| Compound | Space group | Method | Result |
|---|---|---|---|
| Zr3PdPt2Al3 | P-62m | DFT-r2SCAN | nearest neighbours (Pd–Al) 2.57 Å; nearest neighbours (Pt–Al) 2.70 Å; nearest neighbours (Zr–Pt) 2.82 Å |
| tetragonal La5AlS4 | No. 87 | r²SCAN+rVV10 | nearest neighbours (La–S) 2.94 Å; nearest neighbours (La–Al) 2.98 Å |